crystal & case & functional & remark & effective coordination number in cation layer 7 (counted from the polarization's positive face) & effective coordination number in cation layer 8 (counted from the polarization's positive face) \\
\hline
polar o-phase (Pca21) Hf0.5Zr0.5O2 (101) film with 8 layers of metal ions and vacuum on both sides & polar axis c, Hf and Zr in alternate planes, with 3 HF taken up on each face per 37 Å² cell & r2SCAN+rVV10 & not checked against measurements; it may have no barrier to the lower form; only metastable & 6.7 & 6.3 \\